First-principles data

r²SCAN predicts that Ta$_{2}$NbCo$_{9}$ (space group P$\bar{3}$m1) (+1.5% uniaxial strain along [11-20]) has a lattice constant a of 5.095 Å, a lattice constant c of 6.221 Å, a density of 11.59 g/cm³, a mean distance to the nearest neighbour of 2.543 Å, a shortest distance from Nb to its first shell of neighbours of 2.543 Å and a longest distance from Nb to its first shell of neighbours of 2.585 Å.
B3LYP gives Ag$_{2}$VNbO$_{6}$ (space group Fm$\bar{3}$m) (on the lattice of Na2VNbO6) a calculated smallest direct gap of 1.829 eV.
GGA-PBEsol gives Sn$_{2}$BiTaO$_{6}$ (space group Pmm2) (remark: doubtful: it includes the strain energy of another functional's geometry) a formation energy of -1.7 eV/atom.
r²SCAN predicts that CaRuO$_{2}$Se (space group P4/mmm) (at 5 GPa) (remark: doubtful) has a spin polarisation near the Fermi level of 33.24 % and a largest spin moment on one atom of 0.590 μB.